Calculated properties

## HfZrGe<sub>2</sub> in No. 26, superlattice with 2/2 periodicity
r2SCAN results
mean separation ⟨d⟩ between zirconium and its 7 closest neighbors: 2.818 Å

## NiZr in No. 11
PBEsol results
mean separation ⟨d⟩ between zirconium and its 7 closest neighbors: 2.684 Å